At the optB86b-vdW level, Hf3NiSi3 in C2/m shows an electronic density of states near the Fermi level (within about 0.4 eV) of 0.443 states/eV per atom.